First-principles data

HISS predicts that monoclinic ordered In0.25Al0.75As0.5Sb0.25P0.25 in Pm, #6 has a volume of 24.8 Å³ per atom.

r2SCAN meta-GGA gives monoclinic AlVO4 in C2/m, #12 a volume of 10.6 Å³ per atom.

DFT (PBEsol) predicts that In2Al2As3Bi in Pmm2 has a volume of 27.5 Å³ per atom.

r2SCAN+rVV10 gives AgCuPS4 in I-4 (-1.5% biaxial strain in the (001) plane) a volume of 21.0 Å³ per atom.

DFT (PBEsol) gives rhombohedral RbYSe2 in R-3m, #166 a volume of 29.5 Å³ per atom.

r2SCAN+SOC gives orthorhombic CaCu2C2 in Fddd, #70 a volume of 12.4 Å³ per atom.

r2SCAN meta-GGA gives InGa3As2SbP in Pm a volume of 25.0 Å³ per atom.

PBEsol+D4+SOC predicts that trigonal GaB2NP2 in P3m1, #156 has a volume of 11.5 Å³ per atom.

PET-MAD-S 1.6 (machine-learned potential) gives orthorhombic AlBAsSb in Pmm2, #25 (+1% biaxial strain in the (001) plane) a volume of 20.9 Å³ per atom.

r2SCAN meta-GGA gives orthorhombic Nb5Cr in Cmmm, #65 a volume of 17.0 Å³ per atom.

revTPSS predicts that tetragonal VFe2 in I4/mmm, #139 (remark: doubtful) has a volume of 11.6 Å³ per atom.

r2SCAN meta-GGA predicts that rhombohedral ZnRhF6 in R-3, #148 (+0.8% biaxial strain in the (0001) plane) has a volume of 12.3 Å³ per atom.

DFT (PBEsol) gives InAl4N2P3 in R3m (+3% biaxial strain in the (10-10) plane) a volume of 17.8 Å³ per atom.

PET-OMat-S (machine-learned potential) gives GeSi2 in P-3m1 a volume of 21.4 Å³ per atom.

r2SCAN meta-GGA gives hexagonal TaSnSe2 in P-6m2, #187 a volume of 23.7 Å³ per atom.

PET-OMAD-S (machine-learned potential) predicts that TiGeO4 in I-4m2 has a volume of 11.0 Å³ per atom.